First-principles data

crystal; space group; functional; volume per atom [Å³ per atom]
Hf₂NiPtGe₂; #115; r2SCAN; 17.9